DFT results

ordered Hf₀.₇₅Ti₀.₂₅C [Pm3̄m] | r2SCAN | average QTAIM charge of Hf 2.06 e | average QTAIM charge of Ti 1.79 e | average QTAIM charge of C -1.99 e
AuAgSr [Pnma] | r2SCAN | average QTAIM charge of Sr 1.41 e | average QTAIM charge of Ag -0.39 e | average QTAIM charge of Au -1.02 e
WScN₃ [P2₁/m] | r2SCAN | average QTAIM charge of Sc 1.98 e | average QTAIM charge of W 2.56 e | average QTAIM charge of N -1.51 e
CrFeCuTe₄ [P4₁22] | r2SCAN | average QTAIM charge of Cu 0.22 e | average QTAIM charge of Fe 0.61 e | average QTAIM charge of Cr 0.99 e | average QTAIM charge of Te -0.46 e
Bi₂NiLa₆ [P6̄2m] | r2SCAN+rVV10 | average QTAIM charge of La 0.86 e | average QTAIM charge of Ni -1.77 e | average QTAIM charge of Bi -1.71 e
Sn₄RhNiBa₂ [Amm2] | r2SCAN | average QTAIM charge of Ba 1.21 e | average QTAIM charge of Ni -0.57 e | average QTAIM charge of Rh -1.02 e | average QTAIM charge of Sn -0.21 e
Ba3Y3ScSe8 [R-3m] | r2SCAN+rVV10 | average QTAIM charge of Ba 1.32 e | average QTAIM charge of Y 1.89 e | average QTAIM charge of Sc 1.78 e | average QTAIM charge of Se -1.42 e
Ti₄FeMgO₁₀ [Amm2] | r2SCAN+U | average QTAIM charge of Mg 1.77 e | average QTAIM charge of Fe 1.52 e | average QTAIM charge of Ti 2.38 e | average QTAIM charge of O -1.28 e
IrInBr₆ [C2] | r2SCAN+rVV10 | average QTAIM charge of In 1.47 e | average QTAIM charge of Ir 0.70 e | average QTAIM charge of Br -0.36 e
ZnAu₃Pd₆ [P2₁/m] | r2SCAN | average QTAIM charge of Pd -0.05 e | average QTAIM charge of Au -0.10 e | average QTAIM charge of Zn 0.57 e
CaSi₃ [I4/mmm] | r2SCAN | average QTAIM charge of Ca 1.35 e | average QTAIM charge of Si -0.45 e
NaAg2Br4 [Imma] | r2SCAN+rVV10 | average QTAIM charge of Na 0.87 e | average QTAIM charge of Ag 0.60 e | average QTAIM charge of Br -0.52 e
In₆Zn₃Sr₂ [P6̄2m] | r2SCAN | average QTAIM charge of Sr 1.39 e | average QTAIM charge of Zn -0.44 e | average QTAIM charge of In -0.24 e
Ni₄YP₂ [P4₂/mnm] | r2SCAN | average QTAIM charge of Y 1.73 e | average QTAIM charge of Ni -0.01 e | average QTAIM charge of P -0.84 e
In₂Sc₅Sb [I4/mcm] | r2SCAN | average QTAIM charge of Sc 1.25 e | average QTAIM charge of In -1.90 e | average QTAIM charge of Sb -2.14 e
Al₃Co [P4₂/mnm] | r2SCAN | average QTAIM charge of Co -4.59 e | average QTAIM charge of Al 1.53 e
Y2ZrGe2 [P4/mbm] | r2SCAN | average QTAIM charge of Y 1.52 e | average QTAIM charge of Zr 0.52 e | average QTAIM charge of Ge -1.78 e
Ca2MgIr3 [P63/mmc] | r2SCAN | average QTAIM charge of Ca 1.34 e | average QTAIM charge of Mg 1.54 e | average QTAIM charge of Ir -1.40 e
Mg₃CaGeN₄ [I4₁/a] | r2SCAN | average QTAIM charge of Ca 1.51 e | average QTAIM charge of Mg 1.68 e | average QTAIM charge of Ge 1.94 e | average QTAIM charge of N -2.12 e
AuDyGe [P6₃mc] | r2SCAN | average QTAIM charge of Dy 1.68 e | average QTAIM charge of Au -1.18 e | average QTAIM charge of Ge -0.49 e
ZnPtRhNi [F4̄3m] | r2SCAN | average QTAIM charge of Ni 0.38 e | average QTAIM charge of Rh -0.23 e | average QTAIM charge of Pt -0.72 e | average QTAIM charge of Zn 0.57 e
C₁₀H₆N₆O₃ [P1̄] | r2SCAN+rVV10 | average QTAIM charge of C 0.30 e | average QTAIM charge of H 0.14 e | average QTAIM charge of O -0.72 e | average QTAIM charge of N -0.28 e
AuHgTlTe₂ [P2/c] | r2SCAN+rVV10 | average QTAIM charge of Tl 0.49 e | average QTAIM charge of Hg 0.15 e | average QTAIM charge of Au -0.30 e | average QTAIM charge of Te -0.17 e
Nb₂TaC₂ [Immm] | r2SCAN | average QTAIM charge of Ta 1.24 e | average QTAIM charge of Nb 1.35 e | average QTAIM charge of C -1.96 e